Computed values

ordered W0.5Mo0.5Se2 (space group C2/m, no. 12) by PET-OMAD-S (machine-learned potential) (remark: doubtful: it includes the strain energy of another functional's geometry) → heat of formation -0.65 eV/atom
Bi1 Sb3 Se1 Te5 (space group Cm, no. 8) by PBE+D3(BJ) → atomic volume 31.1 Å^3/atom
Pd1 Pt1 Si2 (space group Pmc21, no. 26) by DFT (LDA) → near-Fermi-level density of states (DOS, window half-width ≈ 0.2 eV) 0.249 states/eV per atom
ordered ZnSn0.5Ge0.5O3 (space group R3, no. 146), neutral tin-on-zinc antisite defect (site 2 of 2), 40-atom cell by HSE06@PBE → calculated largest energy gap near the Fermi level 2.341 eV, calculated HOMO-LUMO gap 0.697 eV
PbLi2Sn (space group Fm-3m), (110) surface, 9.9 Å film by WC (remark: doubtful: it includes the strain energy of another functional's geometry) → γ_surf 0.57 J/m2
Bi3 Br4 O4 Sb1 (space group I4mm, no. 107) by SevenNet-l3i5+D3(BJ) (machine-learned potential) → heat of formation -1.30 eV/atom
Ni1 Pd1 Si2 (space group P21/m, no. 11), (001) slab, 17.8 Å film by DFT (PBEsol) → near-Fermi-level density of states (DOS, window half-width ≈ 0.2 eV) 0.383 states/eV per atom
ZrRuN2 (space group R-3m), (11-20) surface, 5.0 Å film by DFT (PBE) → WF 4.04 eV
PdPtTe2 (space group R3m), (11-20) surface, 8.0 Å film by DFT (PBE) → calculated band gap 0.00 eV
C1 O2 Si2, free-standing 2D crystal by hybrid DFT (HSE06) → conduction band minimum below the vacuum level 3.95 eV
Mo2Se2STe, sheet by RPBE → valence band maximum below the vacuum level 5.14 eV
ordered Al0.5In0.3Ga0.2As (space group Pm, no. 6) by LAK → electron effective mass 0.10 m_0